First-principles data

When ZrV5O3 [P31m] (on the lattice of ZrAg5O3) is calculated with PBEsol (remark: doubtful: the run may have ended in a false, metastable or unconverged electronic or spin state), the DOS near E_F (about ±0.2 eV) is 1.166 states/eV per atom, the spin polarization near the Fermi level is 26.15 % and the maximum local spin moment is 0.960 μ_B.

We ran HSE12s on tetragonal LaAuGa6 [P4/mmm, No. 123] (P = 10 GPa) and found that its DOS near E_F (about ±0.2 eV) is 0.179 states/eV per atom.

We ran WC on cubic LiYAuGa [F-43m, No. 216] and found that its DOS near E_F (about ±0.2 eV) is 0.510 states/eV per atom.

When monoclinic Sr2Hg4AlInSi2 [C2, No. 5] is calculated with vdW-DF-C09, the DOS near E_F (about ±0.2 eV) is 0.241 states/eV per atom.

We ran HSE06 on Ta2Ru2NiCo3 [C2/m] and found that its DOS near E_F (about ±0.2 eV) is 0.364 states/eV per atom, its Hill-averaged shear modulus G_H is 148.1 GPa, its E_Hill is 377.1 GPa, its ν_VRH is 0.273, its polycrystalline longitudinal sound velocity is 6.020 km s⁻¹ and its aggregate shear-wave velocity V_S is 3.362 km s⁻¹.

When tetragonal Ti2Ru3 [I4/mmm, No. 139] is calculated with r2SCAN-L, the DOS near E_F (about ±0.2 eV) is 0.752 states/eV per atom.

We ran HSE06 on ScTiSnN [P-3m1] and found that its DOS near E_F (about ±0.2 eV) is 0.331 states/eV per atom.

We ran rSCAN on Co3Ge [Pm-3m] and found that its DOS near E_F (about ±0.2 eV) is 1.537 states/eV per atom, its average v_F is 2.224 10⁵ m/s, its spin polarization near the Fermi level is -72.19 % and its maximum local spin moment is 1.639 μ_B.

We ran PBEsol on CrB-type YSi (-4.5% uniaxial strain parallel to [010]) and found that its DOS near E_F (about ±0.2 eV) is 0.520 states/eV per atom, its average v_F is 4.404 10⁵ m/s, its strain energy is 30.48 meV per atom and its uniaxial stress σ (positive in tension) is -10.61 GPa.

When hexagonal HfTiOS [P6_3mc, No. 186] is calculated with HSEsol+SOC, the DOS near E_F (about ±0.2 eV) is 0.277 states/eV per atom.

We ran HSE06 on monoclinic Y4Si3Ge [Cm, No. 8] and found that its DOS near E_F (about ±0.2 eV) is 0.409 states/eV per atom.

We ran r2SCAN+SOC on orthorhombic BaCu4As2 [Cmmm, No. 65] (P = 15 GPa) and found that its DOS near E_F (about ±0.2 eV) is 0.338 states/eV per atom.

When β-Pt2Si is calculated with LDA, the DOS near E_F (about ±0.2 eV) is 0.212 states/eV per atom.

When rhombohedral IrPdO2 [R-3m, No. 166] is calculated with PBEsol, the DOS near E_F (about ±0.2 eV) is 0.286 states/eV per atom, the average v_F is 3.238 10⁵ m/s, the Hill-averaged shear modulus G_H is 50.00 GPa, the E_Hill is 139.0 GPa, the c11 is 262.6 GPa and the c12 is 145.8 GPa.

We ran optB88-vdW on tetragonal Cd3Sn2SeTe4 [I4mm, No. 107] and found that its DOS near E_F (about ±0.2 eV) is 0.208 states/eV per atom.

We ran vdW-DF3-opt1 on tetragonal Pd2AuZn3 [P4/mmm, No. 123] (under biaxial strain of +1.5% in the (001) plane) and found that its DOS near E_F (about ±0.2 eV) is 0.311 states/eV per atom, its strain energy is 1.375 meV per atom and its average in-plane normal stress (+ tensile, − compressive) is 0.890 GPa.

We ran revTPSS on Heusler ZrPd2Al [Fm-3m, No. 225] and found that its DOS near E_F (about ±0.2 eV) is 0.682 states/eV per atom and its average v_F is 3.913 10⁵ m/s.

When trigonal Nb2Ru [P-3m1, No. 164] is calculated with HSE12s, the DOS near E_F (about ±0.2 eV) is 0.324 states/eV per atom.

We ran HSE06 on monoclinic V5Pt [C2/m, No. 12] (at the lattice parameters of Ta5Pt) and found that its DOS near E_F (about ±0.2 eV) is 0.744 states/eV per atom.

When monoclinic HfMo2TiN2 [Pm, No. 6] is calculated with r²SCAN, the DOS near E_F (about ±0.2 eV) is 0.429 states/eV per atom, the directionally averaged bare plasma frequency is 4.351 eV and the orientation-averaged ρλ product is 12.35 10⁻¹⁶ Ω m².

When Sc4P3Se [I4/mmm] is calculated with HSE12s, the DOS near E_F (about ±0.2 eV) is 0.188 states/eV per atom.

We ran LDA on Cd2AgZn [Pm] and found that its DOS near E_F (about ±0.2 eV) is 0.244 states/eV per atom.

We ran PBEsol on monoclinic Zn3Al [C2/m, No. 12] and found that its DOS near E_F (about ±0.2 eV) is 0.283 states/eV per atom and its average v_F is 13.45 10⁵ m/s.

When tetragonal SrPdRhGe2 [I-4m2, No. 119] (at the lattice parameters of CaPdRhGe2) is calculated with r²SCAN, the DOS near E_F (about ±0.2 eV) is 0.599 states/eV per atom, the directionally averaged bare plasma frequency is 4.258 eV, the bare in-plane plasma frequency ω_p,ab is 4.195 eV, the unscreened plasma frequency along c is 4.383 eV, the orientation-averaged ρλ product is 13.51 10⁻¹⁶ Ω m² and the ρλ perpendicular to the c-axis is 12.37 10⁻¹⁶ Ω m².